First-principles data

| Compound | Symmetry | experimental value | Method | Result |
|---|---|---|---|---|
| hedenbergite (CaFeSi2O6) | - | - | r2SCAN+U | electron mass (along c) 5.5 m_e; electron mass (along b) 13 m_e; electron mass (normal to the bc plane) 15 m_e |
| Zn2TeSe | P3m1 | - | r2SCAN+rVV10 | electron mass (in the ab plane) 0.15 m_e; electron mass (along c) 0.14 m_e |
| RbIrPbH6 | P3m1 | - | r2SCAN meta-GGA | electron mass (in the ab plane) 0.58 m_e; electron mass (along c) 3.4 m_e |
| In2Se3 | C2/m | In2Se3 (phase not stated): electron mass = 0.24 m_e | r2SCAN+rVV10 | electron mass (at 7° from the normal to the bc plane) 0.31 m_e; electron mass (at 7° from c) 0.68 m_e; electron mass (along b) 1.2 m_e |